- Y-doped polar orthorhombic HfO<sub>2</sub> (Pca2₁) with Y on 12.5% of cation sites and charge-compensating vacancies on 3.12% of O sites, fully relaxed, single Hf<sub>28</sub>Y<sub>4</sub>O<sub>62</sub> SQS: PBEsol a 5.239 Å, unit-cell dimension along the b axis 5.055 Å, c lattice parameter 5.105 Å
- zinc blende GaN with Sr on 12.5% of the cation sites and Ti on 12.5% of the cation sites, stress-free, one quasi-random Ga36Sr6Ti6N48 cell: LDA (remark: not checked against measurements) a 4.586 Å
- rutile TiO<sub>2</sub>/ZrO<sub>2</sub> (001) superlattice, 7 and 1 cation planes in turn, stress-free, space group Pmna, the ideal rutile cell's axes a ≤ b: r2SCAN+rVV10 (remark: not checked against measurements) lattice constant a 4.624 Å, length of lattice vector b 4.624 Å, unit cell parameter c 2.994 Å, cell volume divided by the number of formula units 32.00 Å^3, maximum angular distortion of the unit cell from 90° 0.6 °
- TiCu<sub>3</sub> (Pmmn), setting with a shortest and b longest: r2SCAN lattice constant a 4.271 Å, length of lattice vector b 5.381 Å, unit-cell parameter c 4.385 Å